Calculated properties

Within DFT (PBE), Au2 Bi1 In1 in #187 (remark: doubtful: it includes the strain energy of another functional's geometry) is found to have an enthalpy of formation of -0.12 eV per atom.